Computed values

amorphous In-Zn-O with In:Zn = 1:2, O atom (neighbours Zn at 1.92 Å (which has 4 O), Zn at 1.95 Å (4 O), Zn at 1.96 Å (4 O), Zn at 2.01 Å (4 O)), pristine, quenched model 2, 1 eV broadening, energies calibrated against the measured ZnO peak
functional: LAK with a full core hole on r²SCAN geometries
remark: such values missed their lab check; a learned potential made the glass
O K-edge absorption onset at a cross section of 0.25 Mb: 532.12 eV
centroid energy of the O K-edge absorption spectrum between 528 and 548 eV: 538.68 eV
1st peak energy in O K-XANES (of 4 peaks): 534.4 eV
O K-edge NEXAFS peak energy (2nd peak out of 4): 537.4 eV
photon energy at the 3rd of 4 O K-edge absorption maxima: 542.3 eV
photon energy of the 4th of 4 absorption maxima at the oxygen K edge: 546.5 eV